First-principles data

## an intermediate of the gas-phase silylation IrCl(CO)3 + SiH4 → Ir(SiH3)(CO)3 + HCl, singlet, whose only reacting bonds are the old Ir-Cl and the new Ir-Si
ωB97X-D3(BJ) results
distance between the H and Cl atoms that become bonded in the reaction: 2.80 Å
MBO of the H–Cl bond that forms in the reaction: 0.03

## pre-reaction complex of the gas-phase silylation Al(CH₃)₂Cl + SiH₂Cl₂ → Al(SiHCl₂)(CH₃)₂ + HCl, multiplicity: singlet
ωB97X-D3(BJ) results
distance between the H and Cl atoms that become bonded in the reaction: 3.03 Å
MBO of the H–Cl bond that forms in the reaction: 0.00

## the transition state of the gas-phase silylation ZrCl4 + SiH2Cl2 → Zr(SiHCl2)Cl3 + HCl, singlet path
ωB97X-D3(BJ) results
H-Cl distance (forming bond): 1.40 Å
Mayer bond index for the forming H-Cl bond: 0.63

## intermediate of the gas-phase reaction HCl + Si(NH2)4 → NH3 + SiCl(NH2)3, singlet, whose only reacting bonds are the old Si-N and the new H-N; second reactant: a molecular model of an amino group; surface modeled: silicon nitride
ωB97X-D3(BJ) results
hydrogen–chlorine distance for the bond that the reaction cleaves: 1.80 Å
Mayer bond order of the reaction's scissile H–Cl bond: 0.40
silicon–nitrogen distance for the bond that the reaction cleaves: 1.84 Å
Mayer bond order of the reaction's scissile Si–N bond: 0.83
distance between the H and N atoms that become bonded in the reaction: 1.11 Å
MBO of the H–N bond that forms in the reaction: 0.71

## reaction of RuCl₄ with CH₃OH to form Ru(CH₃O)Cl₃ and HCl in the gas phase
ωB97X-D3(BJ) results
newly formed H–Cl bond distance in product 2: 1.28 Å
Mayer bond order (MBO) of the newly formed H–Cl bond in the second product: 0.99

## the transition state of the gas-phase protolysis BCl3 + H2O2 → BCl2OOH + HCl, singlet path
ωB97X-D3(BJ) results
H-Cl distance (forming bond): 1.50 Å
Mayer bond index for the forming H-Cl bond: 0.57

## reactant-side complex in the gas-phase protolytic ligand exchange AlCl₃ + HN(CH₃)₂ → Al(N(CH₃)₂)Cl₂ + HCl, multiplicity: singlet
ωB97X-D3(BJ) results
distance between the H and Cl atoms that become bonded in the reaction: 3.23 Å
MBO of the H–Cl bond that forms in the reaction: 0.00

## an intermediate of the gas-phase reaction SiCl(CH3)3 + Si(NH2)4 → Si(CH3)3(NHSi(NH2)3) + HCl, singlet, whose only reacting bonds are the old H-N and the new Si-N; second reactant: a molecular model of an amino group; surface modeled: silicon nitride
ωB97X-D3(BJ) results
distance between the H and Cl atoms that become bonded in the reaction: 1.83 Å
MBO of the H–Cl bond that forms in the reaction: 0.39

## the transition state of the gas-phase protolysis MoCl4 + (CH3)3CNH2 → Mo((CH3)3CNH)Cl3 + HCl, triplet path
ωB97X-D3(BJ) results
H-Cl distance (forming bond): 1.36 Å
Mayer bond index for the forming H-Cl bond: 0.78

## the reactant complex of the gas-phase reaction MoOCl4 + B(OH)(OSiH3)2 → MoO(OB(OSiH3)2)Cl3 + HCl, singlet; second reactant: a molecular model of boron's hydroxyl; surface modeled: silica
ωB97X-D3(BJ) results
distance between the H and Cl atoms that become bonded in the reaction: 2.84 Å
MBO of the H–Cl bond that forms in the reaction: 0.00